formula	system	theory	remark	result
reaction Ni(tmeda)(C2H4)Cl* → Ni(tmeda)Cl* + C2H4* on Al-terminated Ni2Al3(10-11)	tmeda: tetramethylethylenediamine	r2SCAN+rVV10//rev-vdW-DF2	this method puts whole depositions too far uphill	ΔEr (each adsorbed species calculated separately) -2.22 eV
reaction Si3H8* → SiH3SiH2* + SiH3* on Ni-terminated δ-Ni2Si(100) (axes b < a < c) precovered with 2.9 CH2CHCH2 per nm²	1.05 nm² cell	rev-vdW-DF2	not checked against measurements; the layer rearranges into a higher form than its reference, and a lower one may exist; an adsorbate has partly split; it may split as it lands	ΔEr (each adsorbed species calculated separately) -0.78 eV
GaF3(01-12) surface with one added formula unit of GaF3	ligand transfer F* + Hhfac → hfac* + HF, which hands hfac to the added Ga atom (originally bonded to 6 F), 2.01 nm² cell	r2SCAN+rVV10	not checked against measurements; a surface atom is also pulled from its site	reaction energy from the most strongly bound state found to the separated products 1.51 eV
the reaction Sc(CH3NCH2)(N(CH3)2)2* → Sc(N(CH3)2)2* + CH3NCH2* on Sc/Si-terminated ScSi(010) (axes c < a < b)	-	r2SCAN+rVV10//rev-vdW-DF2	this method puts whole depositions too far uphill	ΔEr (each adsorbed species calculated separately) 1.68 eV
RuCl2(ads) → RuCl(ads) + Cl(ads) on RuAl(110) with mixed Al/Ru termination	-	RPBE//rev-vdW-DF2	this method puts whole depositions too far uphill	ΔEr (each adsorbed species calculated separately) -0.36 eV
a-SiO2 (normal density, bond-switching model)	reaction Si-O + HCl → Si-Cl + H-O of one molecule with one Si-O bond, at one 1.62 Å bond picked as typical, with the attacked Si bonded to 4 O, and the leaving O to 2 Si at an angle of 156° to the bond	r2SCAN+rVV10	this method missed its lab check on reaction energies; the glass is a bond-switching model; the attacked bond doesn't fully break	reaction energy relative to the gas-phase molecule and the pristine glass (negative = exothermic) 1.23 eV
the reaction H2O* → OH* + H* on Rh(100)	-	r2SCAN+rVV10//rev-vdW-DF2	not checked against measurements	ΔEr (each adsorbed species calculated separately) -0.44 eV
the reaction SiH4* + F* → SiH3* + HF* on Si-terminated HfSi(210) (axes b < c < a)	-	r2SCAN+rVV10//rev-vdW-DF2	not checked against measurements	ΔEr (each adsorbed species calculated separately) 1.32 eV
the reaction cyclo[CH2CH2CH2CH2CHCH]* → cyclo[CH2CH2CH2CHCHCH]* + H* on Si/Ti-terminated Ti5Si3(0001)	-	optB88-vdW//rev-vdW-DF2	not checked against measurements; the program warned about an electronic state	ΔEr (each adsorbed species calculated separately) -0.94 eV
amorphous Si3N4 with 4.3 NH2 and 4.3 NH per nm²	etch step (*N)2(*NH)Si(NH2) + HCl(g) → (*N)2(*NH)SiCl + NH3(g) (HCl replacing NH2), at the Si that starts bonded to N at 1.71, N at 1.71, N at 1.81 and N at 1.85 Å, whose 1.71 Å bond breaks, 1.16 nm² cell	rev-vdW-DF2//r2SCAN+rVV10	not checked against measurements; its edge-sharing tetrahedra may be unusually reactive; one patch of a glass that a learned potential made; one site of one small amorphous model; the surface is metastable, as it has a lower form	reaction energy from separated reactants to separated products -0.30 eV; ΔE_rxn from isolated reactants to adsorbed products (before desorption) -0.81 eV; E_des of the gaseous product 0.51 eV
the reaction HfH(cyclo[CCHCHCHCH])(NH)* → HfH(NH)* + cyclo[CCHCHCHCH]* on Hf/N-terminated HfN(100)	-	rev-vdW-DF2	this method puts whole depositions too far uphill	ΔEr (each adsorbed species calculated separately) 1.61 eV
reaction Zr(CH3O)(MeCp)* → Zr(MeCp)* + CH3O* on Al-terminated D023-ZrAl3(110)	-	rev-vdW-DF2	this method puts whole depositions too far uphill	ΔEr (each adsorbed species calculated separately) -0.09 eV
Br-covered Ge(111) with one adatom bound to each topmost Ge	etch step (*Ge)2GeBr2 → the surface without it + GeBr2(g) (GeBr2 leaving; once the site has reacted with 1 HBr), 1.25 nm² cell	rev-vdW-DF2//r2SCAN+rVV10	r2SCAN+rVV10 missed its lab check on desorption; includes the relief of any strain from the step before; includes the strain of a crowded layer	rxn energy (to sep. products) -0.20 eV; E_des of the gaseous product 0.49 eV
CH2CNH* → CH2CN* + H* step on the (001) face of Al/Cu-terminated η2-CuAl, indexed with b < c < a	-	rev-vdW-DF2	not checked against measurements	ΔEr (each adsorbed species calculated separately) 0.40 eV
amorphous Al3O3N	reaction Al-N + NH3 → Al-NH2 + H-N of one molecule with one Al-N bond, at one 2.04 Å bond picked as typical, with the attacked Al bonded to 4 O and 1 N, and the leaving N to 4 Al at angles of 108°, 117° and 124° to the bond	PBE0-D3(BJ) on r2SCAN+rVV10 geometries	the same calculation in r2SCAN+rVV10 missed its lab check on reaction energies; a learned potential made the glass; other bonds change too; the search is unsure in glasses with a metal; the molecule splits at another bond first	reaction energy relative to the gas-phase molecule and the pristine glass (negative = exothermic) 1.60 eV
elementary step SiH3Cl* → SiH2Cl* + H* on tetragonal WSi2(112) (Si termination) with N(CH3)2 pre-adsorbed at 4.0 per nm²	1.24 nm² cell	optB88-vdW//rev-vdW-DF2	not checked against measurements	ΔEr (each adsorbed species calculated separately) -0.63 eV
the reaction cyclo[CCCHCHCHCH]* → CCHCHCHCHC* on Ir(100)	-	r2SCAN+rVV10//rev-vdW-DF2	not checked against measurements	ΔEr (each adsorbed species calculated separately) 0.23 eV
reaction Si2H6* + Cl* → SiH3SiH2* + HCl* on Mo(321) precovered with 7.2 Cl per nm²	1.11 nm² cell	r2SCAN+rVV10//rev-vdW-DF2	not checked against measurements; the layer rearranges into a higher form than its reference, and a lower one may exist; an adsorbed state may be short-lived; it may split as it lands; an adsorbate has partly split	ΔEr (each adsorbed species calculated separately) 0.66 eV
the reaction SiH3CH3* → SiH2CH3* + H* on Si-terminated CoSi2(111) precovered with 2.7 Me-amd per nm²	1.49 nm² cell, Me-amd: N,N'-dimethylacetamidinate	rev-vdW-DF2	not checked against measurements; the layer rearranges into a lower form than its reference; an adsorbed state may be short-lived; the layer has a lower arrangement that the search missed	ΔEr (each adsorbed species calculated separately) -0.76 eV
Cu(CH3C(O)CHC(CH2)O)* ⟶ Cu* + CH3C(O)CHC(CH2)O* over the mixed Al/Cu termination of θ-phase CuAl2(101)	-	rev-vdW-DF2	this method puts whole depositions too far uphill	ΔEr (each adsorbed species calculated separately) -0.39 eV
clean ZrN(100) surface	etch step *NH2 + *NH → *N + NH3(g) (NH3 forming from NH2 and a neighbouring NH; once the site has reacted with 3 HCl), 1.36 nm² cell	r2SCAN+rVV10	not checked against measurements; its electronic state is in doubt; the initial surface may have a lower form	energy change of reaction through to fully separated products 0.69 eV; ΔE_rxn before desorption of the products -0.69 eV
clean Si(111)-2×2 with adatoms	reaction PH2C(CH3)3(g) → PH2* + C(CH3)3* (dissociative adsorption; PH2 goes to the Si rest atom and C(CH3)3 to the Si adatom) at an adatom and the nearest rest atom (bare Si and bare Si), 1.54 nm² cell	r2SCAN+rVV10	not checked against measurements	product energy referenced to the separated reactants -2.47 eV
amorphous GeS2	reaction S-S + HCl → S-Cl + H-S of one molecule with one S-S bond, at one 2.06 Å bond picked as typical, with the attacked S bonded to 1 S and 1 Ge, and the leaving S to 1 S and 1 Ge at an angle of 94° to the bond	r2SCAN on r2SCAN+rVV10 geometries	the same calculation in r2SCAN+rVV10 missed its lab check on reaction energies; a learned potential made the glass	reaction energy relative to the gas-phase molecule and the pristine glass (negative = exothermic) 0.55 eV
the reaction AlH(CH3)2* → Al(CH3)2* + H* on Al/Ir-terminated IrAl(110) precovered with 3.9 Al per nm²	1.02 nm² cell	optB88-vdW//rev-vdW-DF2	this method puts whole depositions too far uphill; it may split as it lands	ΔEr (each adsorbed species calculated separately) -0.79 eV